- Hf2VTiO8 in C222: DFT-PBEsol (remark: doubtful) D(E) averaged from about 0.4 eV below to about 0.4 eV above E_F 0.269 states/eV per atom, spin polarization ratio near the Fermi energy 92.50 %